First-principles data

Calculations on the aqueous cleavage of the Ga-O bond of Ga(OH)2(H2O)-OSn(OH)3 (a cluster model of an oxide of In, Ga, Zn or Sn, such as IGZO or ITO) by oxalic acid (3 further explicit waters, etchant at 1 mol/L, a path on which the metal first binds the new group) with r2SCAN-D4/SMD//B3LYP-D4 (remark: this method missed its lab check; includes the metal's uptake of water; the metal may hold too few waters; forms with a further bridge, which can be much lower, were left out) yield a Gibbs energy of the reactant complex relative to the separated reactants (25 °C) of -83.7 kJ/mol, a Gibbs energy of the first transition state relative to the separated reactants (Ga-O forms, 25 °C) of -77.2 kJ/mol, a Gibbs energy of the first intermediate relative to the separated reactants (with the bond whole and a new group other than water on the metal, 25 °C) of -93.5 kJ/mol, a Gibbs energy of the second transition state relative to the separated reactants (Ga-O forms, 25 °C) of -77.5 kJ/mol, a Gibbs energy of the second intermediate relative to the separated reactants (with the bond whole and a new group other than water on the metal, 25 °C) of -141.2 kJ/mol and a Gibbs energy of the third transition state relative to the separated reactants (Ga-O breaks, 25 °C) of -76.8 kJ/mol. With r2SCAN+rVV10, we obtain for the P21/c monoclinic phase of Hf$_{0.5}$Zr$_{0.5}$O$_2$ with Be dopants at 3.12% of cation sites and charge-neutralizing O vacancies at 1.56% of sites (clamped to the polar phase's (111) plane at -2% biaxial strain, in its own lowest orientation, one quasi-random Zr16Hf15BeO63 cell) (remark: not checked against measurements; the monoclinic phase is strongly distorted) a mean static permittivity (at fixed strain) of 22.0, a static permittivity normal to the film (at fixed strain, with its long axis at about 55° to the film's normal, its twofold axis at about 55° to the film's normal and the normal within its acute angle) of 21.9, a mean optical permittivity of 4.68, a lowest principal static permittivity (at fixed strain) of 16.3, a middle principal static permittivity (at fixed strain) of 21.6 and a highest principal static permittivity (at fixed strain) of 28.1. Calculations on a palladium interstitial defect in ordered Ge$_{0.25}$Si$_{0.75}$ (space group P$\bar{4}$m2, tetragonal) (an ordered alloy, with the pure elements as reservoirs) with HSE06 (remark: a lower state may be missing; a hybrid suits this metal reservoir poorly; not checked against measurements) yield a formation energy with Fermi level in mid gap of 0.49 eV, a most stable charge with Fermi level in mid gap of 0.00 e and a formation energy with Fermi level at valence band top (charge 0) of 0.49 eV. With LAK on r2SCAN geometries, we obtain for an O atom (bonded to 3 In and 1 Zn; 3.49 Å from the defect) at an O vacancy holding one H (charge -1; as H on metal; the missing O was bonded to 3 In and 1 Zn; nearest metals In at 1.9 Å, Zn at 2.3 Å, In at 2.3 Å, In at 2.5 Å and In at 3.7 Å) in In-Ga-Zn oxide (amorphous, 5:1:3 metal atomic ratio) (remark: such values missed their lab check; a learned potential made the glass; it may ionize in a larger cell; metals trap two of the electrons, and in HSE06 such forms are almost never as stable as charge +1) a quadrupole coupling C_Q of ¹⁷O of 1.92 MHz. With HSE06 on r2SCAN geometries, we obtain for an In atom (neighbours O at 2.05, 2.12, 2.16, 2.24, 2.25 and 2.33 Å; nearest metal Zn at 3.01 Å; 4.72 Å from the defect) at an O vacancy holding two H (charge +1; as H2; the missing O was bonded to 2 In and 2 Zn; nearest metals In at 2.1 Å, Zn at 2.3 Å, In at 2.6 Å, Zn at 3.0 Å and Ga at 3.4 Å) in In-Ga-Zn oxide (amorphous, 1:1:2 metal atomic ratio) (remark: not checked against measurements; a learned potential made the glass; it may ionize in a larger cell; this method's Ga and In couplings were 30 to 70% too small in two measured radicals; the isotropic part lacks core polarization; this form is never the stable one in HSE06) an isotropic ¹¹⁵In hyperfine coupling of 163 MHz, a principal ¹¹⁵In hyperfine value (smallest in size) of 160 MHz, a principal ¹¹⁵In hyperfine value (middle in size) of 161 MHz and a principal ¹¹⁵In hyperfine value (largest in size) of 169 MHz. With ωB97M-V/SMD//B3LYP-D4 with no outer waters, we obtain for the aqueous conversion of [Sn(C2H3N3)(OH)(H2O)2]⁺ (distorted seesaw, singlet, ligand bound by 1 ring N, protonated at ring N) to [Sn(C2H3N3)(OH)(H2O)]⁺ (trigonal pyramidal, singlet, ligand bound by 1 ring N, protonated at ring N) (balanced by liquid water; ligand, in any protonation state: 1,2,4-triazole) (remark: not checked against measurements) a standard Gibbs energy change at 25 °C of -6.9 kJ/mol. Calculations on the gas-phase reaction MnCp2 + HF → MnCpF + CpH with CCSD(T)//PBE0-D3(BJ) (remark: not checked against measurements; a ground state's spin is unsure) yield a reaction enthalpy at 298 K of -8.5 kJ/mol. With r2SCAN+rVV10, we obtain for the etch step (*Si)2(*SiCl)Si• + FNO(g) → (*Si)2(*SiCl)SiF + NO(g) (the dangling bond taking F from FNO) on (2×1) Si(100) with one chlorine atom chemisorbed on each atom of the surface dimers (1.18 nm² cell) a length of the new Si-F bond in the product of 1.60 Å.